trigonal In2Se3 (space group P-3m1, No. 164); G₀W₀@r²SCAN (with r²SCAN's spin-orbit coupling added); calculated min. direct gap (G0W0, incl. SOC): 1.30 eV; calculated G0W0+SOC direct–fundamental gap difference: 0.51 eV
trigonal Sr3Ga3SbSi2O14 (space group P321, No. 150); G₀W₀@r²SCAN (with r²SCAN's spin-orbit coupling added); calculated min. direct gap (G0W0, incl. SOC): 6.63 eV; calculated G0W0+SOC direct–fundamental gap difference: 0.09 eV
In3Al5O12 (space group Ia-3d); G₀W₀@r²SCAN (with r²SCAN's spin-orbit coupling added); calculated min. direct gap (G0W0, incl. SOC): 5.04 eV; calculated G0W0+SOC direct–fundamental gap difference: 0.05 eV
orthorhombic YSc2N3 (space group Immm, No. 71); G₀W₀@r²SCAN (with r²SCAN's spin-orbit coupling added); calculated min. direct gap (G0W0, incl. SOC): 1.71 eV; calculated G0W0+SOC direct–fundamental gap difference: 0.58 eV
BiGaO3 (space group Pcca); G₀W₀@r²SCAN (with r²SCAN's spin-orbit coupling added); calculated min. direct gap (G0W0, incl. SOC): 3.44 eV; calculated G0W0+SOC direct–fundamental gap difference: 0.11 eV
triclinic La3CI5 (space group P-1, No. 2); G₀W₀@r²SCAN (with r²SCAN's spin-orbit coupling added); calculated min. direct gap (G0W0, incl. SOC): 0.82 eV; calculated G0W0+SOC direct–fundamental gap difference: 0.10 eV
orthorhombic GaAl3N4 (space group Pmn2_1, No. 31); G₀W₀@r²SCAN (with r²SCAN's spin-orbit coupling added); calculated min. direct gap (G0W0, incl. SOC): 5.61 eV; calculated G0W0+SOC direct–fundamental gap difference: 0.00 eV
monoclinic SnSi2O6 (space group C2/c, No. 15); G₀W₀@r²SCAN (with r²SCAN's spin-orbit coupling added); calculated min. direct gap (G0W0, incl. SOC): 6.76 eV; calculated G0W0+SOC direct–fundamental gap difference: 0.07 eV
tetragonal Ga4GeSb2Te (space group I-42m, No. 121); G₀W₀@r²SCAN (with r²SCAN's spin-orbit coupling added); calculated min. direct gap (G0W0, incl. SOC): 0.62 eV; calculated G0W0+SOC direct–fundamental gap difference: 0.00 eV
α-AgGaO2; G₀W₀@r²SCAN (with r²SCAN's spin-orbit coupling added); calculated min. direct gap (G0W0, incl. SOC): 3.58 eV; calculated G0W0+SOC direct–fundamental gap difference: 1.46 eV
monoclinic KScGe2O6 (space group C2/c, No. 15); G₀W₀@r²SCAN (with r²SCAN's spin-orbit coupling added); calculated min. direct gap (G0W0, incl. SOC): 6.65 eV; calculated G0W0+SOC direct–fundamental gap difference: 0.06 eV
rhombohedral AuSiP (space group R3m, No. 160); G₀W₀@r²SCAN (with r²SCAN's spin-orbit coupling added); calculated min. direct gap (G0W0, incl. SOC): 1.47 eV; calculated G0W0+SOC direct–fundamental gap difference: 0.10 eV
Sr2SiS4 (space group P21/m); G₀W₀@r²SCAN (with r²SCAN's spin-orbit coupling added); calculated min. direct gap (G0W0, incl. SOC): 5.08 eV; calculated G0W0+SOC direct–fundamental gap difference: 0.20 eV
orthorhombic CaZnO2 (space group Pmc2_1, No. 26); G₀W₀@r²SCAN (with r²SCAN's spin-orbit coupling added); calculated min. direct gap (G0W0, incl. SOC): 4.11 eV; calculated G0W0+SOC direct–fundamental gap difference: 0.04 eV
rhombohedral AlS (space group R-3m, No. 166); G₀W₀@r²SCAN; calculated min. direct gap (G0W0, incl. SOC): 3.81 eV; calculated G0W0+SOC direct–fundamental gap difference: 1.26 eV
tetragonal MgZnS2 (space group I-42d, No. 122); G₀W₀@r²SCAN (with r²SCAN's spin-orbit coupling added); calculated min. direct gap (G0W0, incl. SOC): 4.61 eV; calculated G0W0+SOC direct–fundamental gap difference: 0.00 eV
Ga2AlN3 (space group Imm2); G₀W₀@r²SCAN (with r²SCAN's spin-orbit coupling added); calculated min. direct gap (G0W0, incl. SOC): 4.16 eV; calculated G0W0+SOC direct–fundamental gap difference: 0.00 eV
orthorhombic LaScO3; G₀W₀@r²SCAN (with r²SCAN's spin-orbit coupling added); calculated min. direct gap (G0W0, incl. SOC): 6.97 eV; calculated G0W0+SOC direct–fundamental gap difference: 0.00 eV
monoclinic La2Bi4O9 (space group C2, No. 5); G₀W₀@r²SCAN (with r²SCAN's spin-orbit coupling added); calculated min. direct gap (G0W0, incl. SOC): 2.95 eV; calculated G0W0+SOC direct–fundamental gap difference: 0.18 eV
cubic Ca3BiI3 (space group Pm-3m, No. 221); G₀W₀@r²SCAN (with r²SCAN's spin-orbit coupling added); calculated min. direct gap (G0W0, incl. SOC): 2.39 eV; calculated G0W0+SOC direct–fundamental gap difference: 0.00 eV
BaIn2P2 (space group P63/mmc); G₀W₀@r²SCAN (with r²SCAN's spin-orbit coupling added); calculated min. direct gap (G0W0, incl. SOC): 0.85 eV; calculated G0W0+SOC direct–fundamental gap difference: 0.00 eV
cubic MgSiO3 perovskite; G₀W₀@r²SCAN; calculated min. direct gap (G0W0, incl. SOC): 7.30 eV; calculated G0W0+SOC direct–fundamental gap difference: 1.55 eV
Ca2InSbN4 (space group Pmn21); G₀W₀@r²SCAN (with r²SCAN's spin-orbit coupling added); calculated min. direct gap (G0W0, incl. SOC): 2.04 eV; calculated G0W0+SOC direct–fundamental gap difference: 0.00 eV
tetragonal Bi2OTe2 (space group P4/nmm, No. 129); G₀W₀@r²SCAN (with r²SCAN's spin-orbit coupling added); calculated min. direct gap (G0W0, incl. SOC): 0.65 eV; calculated G0W0+SOC direct–fundamental gap difference: 0.12 eV
orthorhombic Cd4Te3Se (space group Pmm2, No. 25); G₀W₀@r²SCAN (with r²SCAN's spin-orbit coupling added); calculated min. direct gap (G0W0, incl. SOC): 1.39 eV; calculated G0W0+SOC direct–fundamental gap difference: 0.00 eV
tetragonal Rb2BaPt2(CN)8 (space group P4/mmm, No. 123); G₀W₀@r²SCAN (with r²SCAN's spin-orbit coupling added); calculated min. direct gap (G0W0, incl. SOC): 3.70 eV; calculated G0W0+SOC direct–fundamental gap difference: 0.00 eV
orthorhombic Zn3MoN4 (space group Pmn2_1, No. 31); G₀W₀@r²SCAN (with r²SCAN's spin-orbit coupling added); calculated min. direct gap (G0W0, incl. SOC): 3.56 eV; calculated G0W0+SOC direct–fundamental gap difference: 0.24 eV
monoclinic Ga3AlN4 (space group Pm, No. 6); G₀W₀@r²SCAN (with r²SCAN's spin-orbit coupling added); calculated min. direct gap (G0W0, incl. SOC): 4.11 eV; calculated G0W0+SOC direct–fundamental gap difference: 0.00 eV
CuAu-I ordered InGaAs2; G₀W₀@r²SCAN (with r²SCAN's spin-orbit coupling added); calculated min. direct gap (G0W0, incl. SOC): 0.54 eV; calculated G0W0+SOC direct–fundamental gap difference: 0.00 eV
rhombohedral Tl3AsS3 (space group R3m, No. 160); G₀W₀@r²SCAN (with r²SCAN's spin-orbit coupling added); calculated min. direct gap (G0W0, incl. SOC): 1.76 eV; calculated G0W0+SOC direct–fundamental gap difference: 0.00 eV
Li2Ga7 (space group Cm); G₀W₀@r²SCAN (with r²SCAN's spin-orbit coupling added); calculated min. direct gap (G0W0, incl. SOC): 0.82 eV; calculated G0W0+SOC direct–fundamental gap difference: 0.53 eV
orthorhombic Lu3TaO7 (space group C222_1, No. 20); G₀W₀@r²SCAN (with r²SCAN's spin-orbit coupling added); calculated min. direct gap (G0W0, incl. SOC): 5.63 eV; calculated G0W0+SOC direct–fundamental gap difference: 0.13 eV